Calculated properties

Within DFT (r2SCAN), Mn on La's site in hexagonal La2O3 [P-3m1] (net spin 1 μB at charge +3 and 2 μB at charge +2) (remark: the spin is unsure; may be a broken-symmetry spin state; one charge would lose its carrier to a band; such energies were too low in their lab check) is found to have a vertical photoluminescence energy for electron capture at charge +3 of 3.67 eV.
wurtzite GaN with 8.33% La on the cation sublattice (cell relaxed to zero stress, single Ga<sub>44</sub>La<sub>4</sub>N<sub>48</sub> SQS, all units switched together via the layered hexagonal phase) was studied in r2SCAN+rVV10, where its average relative displacement of anions and cations on polarization reversal equals 1.273 Å and its anion effective charge Z<sub>eff</sub> averaged over its displacement equals -2.97 e.
Within DFT (LDA), Yb-doped tetragonal (P42/nmc) Hf<sub>0.5</sub>Zr<sub>0.5</sub>O<sub>2</sub> with Yb on 12.5% of cation sites and compensating vacancies on 3.12% of O sites (zero pressure, one Hf<sub>14</sub>Zr<sub>14</sub>Yb<sub>4</sub>O<sub>62</sub> SQS) (remark: the same calculation in r2SCAN+rVV10 missed its lab check) is found to have a total energy relative to the ferroelectric orthorhombic phase (Pca21) of -29.7 meV per formula unit.
Within HSE06-D3(BJ)//r2SCAN+rVV10, the reaction N-SiH2(NEt2)* + N → N-SiH(NEt2)* + NH (hydrogen abstraction by a radical; following N-H* + SiH2(NEt2)2 → N-SiH2(NEt2)* + HNEt2; the grafted Si is bonded to one NH of the surface) on NH<sub>2</sub>/NH-terminated β-Si<sub>3</sub>N<sub>4</sub>(0001) (6.0 and 6.0 nm⁻², respectively) (cell area 1.50 nm²) is found to have a theoretical HOMO–LUMO gap of the thin slab before reaction (including surface states) of 4.20 eV, a highest occupied level of the slab relative to the vacuum level before the reaction of -4.97 eV, an E<sub>LUMO</sub> of the slab vs. vacuum (before the step) of -0.77 eV, a theoretical electronic gap of the thin slab model with its surface states in the TS structure of 2.49 eV, a theoretical electronic gap of the thin slab model with its surface states following the reaction and release of any volatile product of 2.65 eV and an E<sub>HOMO</sub> − E<sub>vac</sub> of the slab after the reaction step with any gaseous product removed of -4.19 eV.